DFT results

When N_O in YInO3 (P6_3cm, #185) (Wyck. 4b, frac. coords. 1/3 2/3 0.24) is calculated with HSE06, the (+3/+2) level relative to the valence band maximum is 0.90 eV, the (+3/+2) level's depth below the conduction band minimum is 2.68 eV, the (0/-1) level relative to the valence band maximum is 1.93 eV and the (0/-1) level's depth below the conduction band minimum is 1.66 eV.